Calculated properties

crystal & symmetry & system & theory & remark & result \\
\hline
GaPbIO6 & P312 & - & r2SCAN & - & hole mass (harmonic mean over directions) 0.651 m_e \\
Ni3Fe & P4/nmm & Pd substituting for Ni (site 1 of 3), 16.7% Pd & r2SCAN & doubtful & lattice constant c 14.30 Å \\
YGaO$_3$ & C2/c, #15 & $\mathrm{Ga_{Y}}^{×}$ (site 1 of 2), pure-element reservoirs, 40-atom supercell & r2SCAN+D3(BJ) & - & formation energy 4.9 eV \\
Mg$_4$Ga$_2$N & I4$_1$/amd, #141 & $\mathrm{N_{i}}^{×}$, pure-element reservoirs, 28-atom supercell & HSE06 & doubtful: it includes the strain energy of another functional's geometry & formation energy -0.1 eV \\